(101)-oriented α-cristobalite SiO2 with a single-silanol surface concentration of 4.9 × 10¹⁴ cm⁻², C atom (in a molecule with no bond to the surface; bonded to 2 H and 2 C; one of 2 alike) of intact adsorbed BuSH, at a coverage of 0.61/nm² by HSE06 ΔSCF on r2SCAN+rVV10 geometries (remark: its lab check passed, but had no case like this) → core-level C 1s binding energy (from the vacuum level of the adsorbate-free surface, calibrated to one measured line) 290.25 eV